| Formula | Space group | Theory | Remark | top zone-centre optical mode [cm-1] |
|---|---|---|---|---|
| rhombohedral InGa4N4Sb | R3m | PET-OMAD-S (machine-learned potential) | without LO-TO splitting | 665 |